With r2SCAN+rVV10, we obtain for a slab model of the tetragonal ZrO₂ (100) surface (P42/nmc, free-standing, 8 cation layers) (indexed on a 3.6 × 3.6 × 5.2 Å cell, 2×1 cell, bare) (remark: not checked against measurements; it may have no barrier to the lower form; only metastable) an interplanar spacing of cation planes 7 and 8, indexed from the surface with the higher vacuum energy level of 1.506 angstrom.